Calculated properties

We ran PBEsol+SOC on Mg3Pt6Co2Ni [C2/m] (remark: doubtful: it includes the strain energy of another functional's geometry) and found that its formation energy referenced to the Cmmm phases of MgPt2Ni and MgPt2Co is -0.309 meV atom⁻¹.